compound  symmetry  functional  result
Ba6Au3P  P21/c  r²SCAN  nearest neighbours (Ba–P) 3.11 Å; nearest neighbours (Ba–Au) 3.21 Å
half-Heusler TbNiSb  -  r²SCAN  nearest neighbours (Ni–Sb) 2.74 Å; nearest neighbours (Tb–Ni) 2.74 Å